{"formula": "Tl2Ce2TiS6", "sg": "C2/m", "xc": "r2SCAN+rVV10", "minimum titanium–sulfur bond distance d_min [angstrom]": 2.48, "minimum cerium–sulfur bond distance d_min [angstrom]": 2.82, "minimum thallium–sulfur bond distance d_min [angstrom]": 3.10}
{"formula": "Na2SnBr5", "sg": "Cmcm, No. 63", "xc": "r2SCAN+rVV10", "minimum tin–bromine bond distance d_min [angstrom]": 2.65, "minimum sodium–bromine bond distance d_min [angstrom]": 2.85}
{"formula": "Pt6GaGe", "sg": "I-42m", "xc": "DFT-r2SCAN", "minimum platinum–germanium bond distance d_min [angstrom]": 2.49, "minimum platinum–gallium bond distance d_min [angstrom]": 2.55}
{"formula": "Pd8In2Te", "sg": "P4/mmm, No. 123", "xc": "DFT-r2SCAN", "minimum palladium–tellurium bond distance d_min [angstrom]": 2.67, "minimum palladium–indium bond distance d_min [angstrom]": 2.80, "shortest Pd–Pd bond length [angstrom]": 2.82}